When the (010) surface of TaNb3O8 (Cmmm) (3.5 Å film) is calculated with r²SCAN, the specific surface energy is 1.4 J/m². When the (111) fluorite-type cobalt disilicide surface (Fm-3m) (9.2 Å film) is calculated with GGA-PBEsol, the specific surface energy is 1.8 J/m². We ran RPBE on the (010) titanium disilicide surface (Immm) (15.4 Å film) (remark: doubtful: it includes the strain energy of another functional's geometry) and found that its specific surface energy is 1.6 J/m². When the (11-20) AlZr<sub>2</sub>C MAX phase surface (8.2 Å film) is calculated with GGA-PBEsol, the specific surface energy is 2.2 J/m². When the (001) surface of SrZnO2 (Pnma) (5.6 Å film) is calculated with PET-OMat-S+D3(BJ) (machine-learned potential), the specific surface energy is 1.1 J/m². We ran GGA-PBE on the (100) GaInSb<sub>2</sub> surface (Pmn2<sub>1</sub>) (8.9 Å film) (remark: doubtful: it includes the strain energy of another functional's geometry) and found that its specific surface energy is 0.3 J/m². When the (100) SnSi<sub>2</sub>CGe<sub>2</sub> surface (Imm2) (3.8 Å film) is calculated with GGA-PBE, the specific surface energy is 0.8 J/m². When the (100) zirconium(IV) oxide surface (P4<sub>2</sub>/nmc) (7.2 Å film) is calculated with GGA-PBEsol, the specific surface energy is 1.1 J/m². Experimentally, ZrO2 (tetragonal, P42/nmc) has a mean surface energy of 0.9 J/m² (nanostructure, surface enthalpy, nanocrystalline samples, area from XRD crystallite size, oxide melt solution calorimetry). We ran PET-OMAD-S (machine-learned potential) on the (100) surface of WP2 (C2/m) (11.1 Å film) and found that its specific surface energy is 1.7 J/m². When the (010) GaIn<sub>2</sub>AsP<sub>2</sub> surface (Cc) (6.2 Å film) is calculated with GGA-PBEsol, the specific surface energy is 0.7 J/m². We ran LDA (VWN) on the (001) metallic silver surface (8.1 Å film) (remark: doubtful: it includes the strain energy of another functional's geometry) and found that its specific surface energy is 1.3 J/m². Experiment gives Ag (Fm-3m) a mean surface energy of 1.14 J/m² (crystal-vapor). We ran PET-OMat-S (machine-learned potential) on the (100) yttrium nickel borocarbide surface (I4/mmm) (7.0 Å film) and found that its specific surface energy is 2.0 J/m². We ran LDA on the (110) surface of β-brass (ZnCu) (8.4 Å film) (remark: doubtful: it includes the strain energy of another functional's geometry) and found that its specific surface energy is 2.0 J/m². When the (100) lithium metagermanate surface (Cmc2<sub>1</sub>) (9.6 Å film) is calculated with GGA-PBEsol, the specific surface energy is 0.6 J/m². When the (110) TlCsClI surface (P4mm) (3.5 Å film) is calculated with PET-OMat-S (machine-learned potential), the specific surface energy is 0.1 J/m². We ran GGA-PBE on the (001) rock-salt zinc monoxide surface (Fm-3m) (17.1 Å film) (remark: doubtful: it includes the strain energy of another functional's geometry) and found that its specific surface energy is 0.5 J/m². We ran TPSS on the (11-20) bismuth antimonide surface (R3m) (8.8 Å film) (remark: doubtful: it includes the strain energy of another functional's geometry) and found that its specific surface energy is 0.3 J/m². When the (101) thallium gallium ditelluride surface (I4/mcm) (7.9 Å film) is calculated with PET-OMat-S (machine-learned potential), the specific surface energy is 0.2 J/m². We ran RPBE on the (001) MoW<sub>2</sub>SiGe<sub>5</sub> surface (C2) (20.2 Å film) (remark: doubtful: it includes the strain energy of another functional's geometry) and found that its specific surface energy is 0.9 J/m². We ran GGA-PBE on the (010) surface of CoB4 (Pnnm) (10.6 Å film) (remark: doubtful: it includes the strain energy of another functional's geometry) and found that its specific surface energy is 3.3 J/m². We ran LDA on the (100) TiHfGeSi<sub>3</sub> surface (C2) (6.5 Å film) (remark: doubtful: it includes the strain energy of another functional's geometry) and found that its specific surface energy is 2.0 J/m². We ran GGA-PBEsol on the (100) CuAu<sub>2</sub>Pt<sub>3</sub> surface (C2/m) (8.5 Å film) and found that its specific surface energy is 1.9 J/m². When the (100) SnWO<sub>4</sub> surface (Cmmm) (6.8 Å film) is calculated with PET-OMat-S (machine-learned potential), the specific surface energy is 1.3 J/m². When the (110) RhNb surface (P4/mmm) (4.0 Å film) is calculated with GGA-PBEsol, the specific surface energy is 2.7 J/m².